SiH3(NiPr2) adsorbed on amorphous HfO2 with 6.7 F per nm² (coverage 0.84 per nm², intact) was studied in r2SCAN+rVV10 (remark: one small patch, and a learned potential made the glass; the surface is metastable, as it has a lower form), where its shortest bond from adsorbate N to surface Hf equals 2.66 Å, its largest adsorption-induced change in Si-N bond length equals 0.073 Å, its largest adsorption-induced change in C-N bond length equals 0.062 Å and its largest adsorption-induced change in Si-H bond length equals -0.017 Å.